crystal & symmetry & functional & spectral width of the indefinite-permittivity range [eV] & interband ε$_{2}$ averaged over 800–2500 nm \\
\hline
Nb3V8Sb & P3m1 & r2SCAN & 0.00 & 56 \\
Ti3NbPd2 & P4/mmm & r2SCAN & 0.00 & 51 \\
orthorhombic Fe$_{3}$Ni$_{4}$ & Immm & r2SCAN & 0.00 & 20 \\
orthorhombic Al$_{4}$Pd$_{2}$Y$_{5}$ & Pbam & r2SCAN & 0.00 & 35 \\